DFT results

Within r²SCAN on HSE06 geometries, interstitial H next to interstitial H in HfZrO4 [Pc] (polar orthorhombic phase, Hf and Zr in alternate (001) planes, charge -1, spin 1/2, about C1 symmetry, nucleus: O with 2 Zr at 2.05 to 2.18 Å, 1 Hf at 2.10 Å and 1 H at 2.25 Å, 2.18 Å from the atom with the most spin) (remark: this charge is never the stable one; in a test radical the isotropic part was over 25% off the all-electron value) is found to have an isotropic ¹⁷O hyperfine coupling a of -9.84 MHz and an axial ¹⁷O hyperfine coupling b (A∥ = a + 2b) of -5.00 MHz.

Within r²SCAN+rVV10, wurtzite GaN with Mg on 8.33% of the cation sites and Si on 8.33% of the cation sites (stress-free, one quasi-random Ga40Mg4Si4N48 cell) is found to have a mean Born effective charge of Ga (perpendicular to c) of 2.63 e, a mean Born effective charge of Ga (along c) of 2.77 e, a mean Born effective charge of Mg (perpendicular to c) of 1.85 e, a mean Born effective charge of Mg (along c) of 1.98 e, a mean Born effective charge of Si (perpendicular to c) of 3.18 e and a mean Born effective charge of Si (along c) of 3.19 e.

Within r²SCAN on r²SCAN+rVV10 geometries, a Hf atom (in C9H24HfN3; bonded to 3 N, and to 3 O of the surface) of the adsorbed product of the step Hf(NEtMe)4 → Hf(NEtMe)3* + NEtMe* on clean (0001)-oriented α-Al2O3 surface (coverage 0.73 × 10¹⁴ cm⁻²) (remark: the product may have lower forms; less sure, as electrons probably drifted into a level that the hole pulls down) is found to have a Bader charge of Hf (with the core hole, counting its charge) of 2.53 e and an adsorbate's gain of Bader electrons with the core hole (which overstates the charge transfer) of 0.35.

Within PBE0-D3(BJ), gaseous Ag(hfac)(PMe3) (hfac: hexafluoroacetylacetonato) is found to have a shortest Ag-O distance (centre to ligand) of 2.236 Å, a longest Ag-O distance (centre to ligand) of 2.243 Å, a Ag-P distance (centre to ligand) of 2.317 Å, an intrinsic atomic orbital charge on the central Ag of 0.58 e and a Bader charge on the central Ag of 0.47 e.

P_As in GaAs (with 1 × 10²⁰ cm⁻³ of charge-neutral defects) was studied in HSE06 (partly with r²SCAN force constants) + T-matrix and Boltzmann transport (remark: the same calculation in r2SCAN missed its lab check), where its lattice thermal conductivity at 300 K (free paths limited by boundaries to 20 nm) equals 6.90 W/(m K), its lattice thermal conductivity at 300 K (free paths limited by boundaries to 100 nm) equals 15.3 W/(m K) and its lattice thermal conductivity at 300 K (free paths limited by boundaries to 1000 nm) equals 28.9 W/(m K).

the N2⁺ + W(CO)3 + 2e⁻ fragmentation channel of gas-phase W(CO)3(N2) under electron impact was studied in PBE0-D3(BJ)//ωB97X-D3(BJ) (remark: not checked against measurements), where its thermochemical threshold energy at 0 K equals 16.87 eV.

Within RPBE on rescaled rev-vdW-DF2 geometries, one Ge atom filling a single Ni vacancy 0.5 Å beneath the Ni/Si-terminated (111) facet of NiSi (cell edges b₀ < a₀ < c₀) (remark: the same calculation in rev-vdW-DF2 missed its lab check on pure metals; a host atom moved far off its site) is found to have a substitution energy (Ge taken from solid Ge, Ni returned to ferromagnetic solid Ni) of 0.82 eV and a segregation energy (from the like site 4.0 Å deep, negative if this site is favored) of -2.05 eV.

gaseous Hf(OEt)2 (name: diethoxohafnium) was studied in ωB97M-V//ωB97X-D3(BJ), where its Hf 6s share of the orbital emptied by vertical ionization equals 69 %, its Hf 5d share of the orbital emptied by vertical ionization equals 24 %, its share of the orbital emptied by vertical ionization that lies outside the free atoms' occupied shells equals 4 % and its root-mean-square radius of the orbital emptied by vertical ionization equals 1.9 Å.

The reaction Zn-O + H2O → Zn-OH + H-O of one molecule with one Zn-O bond in non-crystalline InGaZnO4 (at one 1.99 Å bond picked for a low product, with the attacked Zn bonded to 4 O, and the leaving O to 1 Ga, 1 Zn and 1 In at angles of 100° and 116° to the bond, in the product) was studied in r²SCAN+rVV10 (remark: a learned potential made the glass; other bonds change too; the molecule falls apart with no barrier), where its distance from the attacked Zn to the leaving O equals 3.63 Å, its distance from the attacked Zn to the molecule's O equals 1.96 Å, its distance from the molecule's O to the transferred H equals 1.51 Å and its distance from the leaving O to the transferred H equals 1.01 Å.

the O + Ar system (two neutral atoms in free space) (pair potential normalized to the Coulomb repulsion of the bare nuclei, lowest electronic state obtained) was studied in scalar-relativistic r²SCAN (remark: not checked against measurements), where its screening function (2.4 Å apart) equals 0.000146, its screening function (2.6 Å apart) equals 4.17e-05 and its screening function (2.8 Å apart) equals -3.18e-06.

Within PBEsol, polar orthorhombic (Pca21) HfO2 with Ga on 12.5% of the cation sites and Nb on 12.5% of the cation sites (stress-free, one quasi-random Hf24Ga4Nb4O64 cell, single domain, axis 1 the long one and 3 along the polarization as counted from fluorite) (remark: not checked against measurements) is found to have a piezoelectric constant e31 of -3.28 C/m², a piezoelectric constant e32 of -2.05 C/m², a piezoelectric constant e15 of -0.58 C/m² and a piezoelectric constant e24 of 0.85 C/m².

the F + Pt system (two neutral atoms in free space) (lowest-energy state found, zero impact parameter, as a function of c.m. collision energy) was studied in scalar-relativistic MP2 (remark: not checked against measurements; lacks spin-orbit coupling, which matters here), where its distance of closest approach (at 1 eV) equals 1.457 Å, its distance of closest approach (at 3 eV) equals 1.407 Å, its distance of closest approach (at 10 eV) equals 1.295 Å, its distance of closest approach (at 30 eV) equals 1.139 Å, its distance of closest approach (at 100 eV) equals 0.921 Å and its distance of closest approach (at 300 eV) equals 0.711 Å.

Within transition-state theory on optB88-vdW//r²SCAN+rVV10, the reaction [C2H3O2]* + Ru(acac)3 → acac* + [C2H3O2]Ru(acac)2 (Ru(acac)3 = tris(acetylacetonato)ruthenium) at a full inhibitor layer of acetic acid (bound by AcOH + OH* → C2H3O2* + H2O; 3.4 per nm²), less one molecule per cell, on amorphous SiO2 with 4.1 OH per nm² (1.45 nm² cell, gas at 10 Pa) (remark: not checked against measurements; crowded by its periodic images; one patch of a glass that a learned potential made; the slab has a lower form; with estimated vibrations) is found to have a log10 of the net rate per site in s⁻¹, ignoring competing reactions (150 °C) of -16.6, a log10 of the net rate per site in s⁻¹, ignoring competing reactions (250 °C) of -12.3 and a log10 of the net rate per site in s⁻¹, ignoring competing reactions (350 °C) of -11.0.

gallium-doped P6₃mc ZnO with 2.08% substitution on the zinc sublattice (8.8×10²⁰ dopant atoms/cm³) (periodically repeated neutral dopants, lattice constants fixed at the undoped r2SCAN values, no SOC) was studied in LAK on r²SCAN geometries (remark: not checked against measurements), where its Fermi level above the conduction band edge (undoped host with as many electrons in rigid bands) equals 1.024 eV and its density of states at the Fermi level (undoped host with as many electrons in rigid bands) equals 1.7e+21 per eV per cm³.

Within r2SCAN, a freestanding NW (wire axis ∥ [100], D = 1.01 nm) of Mo [Im-3m] (longitudinal transport at 300 K, 16 atoms per period) (remark: not checked against measurements) is found to have a ballistic conductance (Fermi level shifted by -0.2 eV) of 10.2 G₀, a ballistic conductance (Fermi level shifted by -0.1 eV) of 14.4 G₀, a ballistic conductance (Fermi level shifted by +0.1 eV) of 14.0 G₀ and a ballistic conductance (Fermi level shifted by +0.2 eV) of 16.6 G₀.

Within transition-state theory on r²SCAN+rVV10, the reaction [C5HF6O2]* + Hf(NMe2)4 → NMe2* + [C5HF6O2]Hf(NMe2)3* (Hf(NMe2)4 = tetrakis(dimethylamido)hafnium) at a full inhibitor layer of hexafluoroacetylacetone (enol) (bound by Hhfac → C5HO2F6* + ½ H2; 2.7 per nm²) on clean Cu(111) surface (1.48 nm² slab cell, gas phase at 10 Pa) (remark: not checked against measurements; a surface atom is drawn up, over an unknown barrier; from a constrained structure, not a true saddle; the product can fall back, so it assumes a further step that takes 1 s; with estimated vibrations) is found to have a log10 of the net rate per site in s⁻¹, ignoring competing reactions (150 °C) of -21.2, a log10 of the net rate per site in s⁻¹, ignoring competing reactions (250 °C) of -20.7 and a log10 of the net rate per site in s⁻¹, ignoring competing reactions (350 °C) of -20.3.

aqueous [Sn(C3H4N2)(OH)(H2O)]⁺ (distorted trigonal pyramidal, singlet, ligand bound by 1 ring N, protonated at ring N; ligand, in any protonation state: imidazole) was studied in ωB97M-V/SMD//B3LYP-D4 with no outer waters, where its Wiberg bond order from Sn to the ligand's ring N equals 0.47, its Wiberg bond order from Sn to hydroxide equals 0.68 and its Wiberg bond order from Sn to water equals 0.29.

Within DD-r²SCAN, Ag_Hf in monoclinic HfO2 [P2_1/c] (net magnetization 1 μB (q = +2), 0 μB (q = +1), metastable geometry for q = +1) (remark: such values missed their lab check) is found to have an effective phonon energy (charge +2, along the +2/+1 configuration coordinate) of 27 meV, a relaxation energy (charge +1, from the geometry of charge +2) of 1.23 eV, a Huang Rhys factor (charge +1, from the geometry of charge +2) of 36, an effective phonon energy (charge +1, along the +2/+1 configuration coordinate) of 30 meV and an emission width at 0 K (electron capture at charge +2) of 0.53 eV.

the V + Zn system (two neutral atoms in free space) (lowest state found, referenced to the free atoms) was studied in scalar-relativistic PBE0 (remark: not checked against measurements), where its interaction energy (2 Å apart) equals 1.220 eV, its interaction energy (2.2 Å apart) equals 0.193 eV and its interaction energy (2.4 Å apart) equals -0.241 eV.

the gas-phase dissociation GeCl4(PMe3)⁺ (in loosely held pieces) → GeCl4⁺ + PMe3 was studied in ωB97M-V//ωB97X-D3(BJ) (remark: not checked against measurements), where its dissociation energy at 0 K equals 4.26 eV.

Within r²SCAN with a full core hole, an O atom (neighbours Zn at 1.98 Å (which has 5 O), In at 2.08 Å (5 O), In at 2.18 Å (6 O), Zn at 2.38 Å (5 O)) in amorphous mixed oxide of indium, gallium and zinc in the atomic proportions 5:1:6 (defect-free quenched configuration #1, spectral broadening 1 eV, measured ZnO peak used as the energy calibration standard) (remark: not checked against measurements; a learned potential made the glass) is found to have a peak cross-section of the O K-edge absorption (1st of 3 peaks) of 1.02 Mb, a peak cross-section of the O K-edge absorption (2nd of 3 peaks) of 0.72 Mb and a peak cross-section of the O K-edge absorption (3rd of 3 peaks) of 0.43 Mb.

N on O's site in amorphous In-Ga-Zn oxide (In:Ga:Zn = 1:4:1) (at an O site originally bonded to Ga at 1.83 Å, Ga at 1.87 Å, In at 2.25 Å, Fermi level at the conduction band minimum, against ½N2 and ½O2) was studied in DD-PBE0 (remark: a learned potential made the glass; not checked against measurements, and a related check on crystals missed; a single hole may be bound too weakly; one site in one model), where its formation energy (charge 0) equals 4.60 eV.

H⁻ production by DEA to gas-phase ZrHF2 with ZrF2 as the neutral fragment was studied in r²SCAN-D4//ωB97X-D3(BJ) (remark: not checked against measurements; a ground state's spin is unsure), where its thermochemical threshold energy at 0 K equals 2.44 eV.

Within LAK on r²SCAN geometries, an H atom (neighbours Zn at 1.68 Å (which has 4 O), Zn at 2.00 Å (5 O), Zn at 2.24 Å (4 O); nearest O at 2.14 and 2.21 Å) with the most spin in its sphere at interstitial H (charge 0; as H on metal; nearest metals Zn at 1.7 Å, Zn at 2.0 Å, Zn at 2.2 Å, Zn at 2.7 Å and Zn at 2.8 Å) in amorphous InZnO_x (In/Zn = 1/3) (remark: a learned potential made the glass; the structure isn't a minimum in HSE06; this form is never the stable one in HSE06) is found to have a net s spin on the atom (in its PAW sphere) of 0.208 electrons.